Simulation summary

compound; case; method; remark; result
non-crystalline In–Ga–Zn oxide with [In]:[Ga]:[Zn] = 2:1:3; "O atom (bonded to 2 In and 2 Zn; 2.98 Å from the defect) at an O vacancy (charge +2; the missing O was bonded to 2 In, 1 Ga and 1 Zn; nearest metals In at 2.4 Å, In at 2.5 Å, Zn at 2.6 Å, Ga at 2.8 Å and Zn at 2.9 Å)"; r²SCAN; "such values missed their lab check; a learned potential made the glass"; "quadrupole coupling C_Q of ¹⁷O -3.06 MHz; field-gradient asymmetry η 0.88"
amorphous In-Ga oxide (In:Ga = 2:1); O atom (bonded to 4 In at 2.06 to 2.34 Å), defect-free, quenched sample 1; HSE06 on r²SCAN geometries; "such values missed their lab check; a learned potential made the glass"; quadrupole coupling C_Q of ¹⁷O -2.09 MHz